DFT results

Si2O3NH (space group I212121) by r2SCAN+rVV10 → theoretical band gap 5.10 eV
W$_3$N$_5$ (space group C2) by r2SCAN → net moment 0.00 μB/atom
Mg$_3$WP$_4$ (space group P$\bar{1}$) by r2SCAN+rVV10 → density 4.14 g/cm³, energy above competing phases 117 meV/atom, cohesive energy 4.05 eV/atom
Cu$_5$I$_2$O$_{12}$ (space group C2/m) by r2SCAN+U → volume 12.3 Å³/atom
Cs$_2$LaF$_5$ (space group Pnma) by PBE0 → energy of formation -3.60 eV/atom
YInHfTe$_5$ (space group P2$_1$/c) by r2SCAN+rVV10 → density 6.31 g/cm³, energy above competing phases 57 meV/atom, cohesive energy 4.24 eV/atom
TiIn$_2$Sn (space group Pbam) by r2SCAN → largest atomic moment 0.77 μB, lead of parallel spins over the best other order -10 meV per magnetic atom
TaNiP (space group P$\bar{6}$2m) by r2SCAN → theoretical band gap 0.00 eV
MnFeSc$_2$O$_6$ (space group P31m) by r2SCAN → magnetisation with spins free to turn 0.00 T, lead of the lowest order, collinear or not, over parallel spins 159 meV per magnetic atom
sodium fluoride (NaF) (space group P6$_3$/mmc) by r2SCAN → net moment 0.00 μB/atom
NaCdBi (space group F-43m) by r2SCAN+rVV10 → energy of formation -0.28 eV/atom
nitrogen(IV) oxide (NO$_2$) (space group P$\bar{1}$), (100)-oriented surface by r2SCAN+rVV10 → surface energy 0.14 J/m2
Y3SbO7 (space group P21/c) by r2SCAN+rVV10 → volume 13.2 Å³/atom
FeNi2Au (space group Cmcm) by r2SCAN (remark: the magnetic order is undecided) → net moment 1.12 μB/atom
Ni$_3$AgAs$_3$ (space group P2/m) by r2SCAN+rVV10 → volume 14.7 Å³/atom
Nb$_6$WBi (space group I4/mmm) by r2SCAN → bulk modulus 187 GPa
Cs$_6$MgSn$_8$(111) surface (space group Pa$\bar{3}$) by r2SCAN → surface energy 0.14 J/m2
LiCuO2 (space group Fd-3m), start: HSE06 by spin-polarised G0W0 from HSE06 (with r2SCAN+U's spin-orbit coupling added) → band gap by G0W0 from HSE06 with spin-orbit coupling 2.66 eV, splitting of the conduction edge between the spins by G0W0 from HSE06 with spin-orbit coupling 4.14 eV, margin from the conduction edge up to the lowest empty d level by G0W0 from HSE06 with spin-orbit coupling 0.00 eV
Hf$_2$GeO$_6$ (space group P$\bar{1}$) by r2SCAN → net moment 0.00 μB/atom
LiGaAl3As3Se2 (space group Imm2) by HSE06 → theoretical least direct gap 2.32 eV
GdCo(001) surface (space group I4$_1$/amd) by r2SCAN → work function 2.82 eV
CSb$_3$ (space group Pmma) by r2SCAN+rVV10 → density 5.52 g/cm³, energy above competing phases 305 meV/atom, cohesive energy 3.72 eV/atom, states at Fermi level 0.23 per eV per atom
bromine(V) fluoride (BrF$_5$) (space group Pnma) by r2SCAN+rVV10 → energy of formation -1.03 eV/atom
Mo$_9$Ge (space group P2$_1$/m) by PBEsol → volume 15.2 Å³/atom